## MgCdSSe(11-20) surface (P3m1), 8.3 Å film
DFT-LDA results
valence band maximum below the vacuum level: 6.46 eV

## Cd3SSeTe(010) surface (Cc), 3.8 Å film
EV93 results
electron affinity χ: 3.13 eV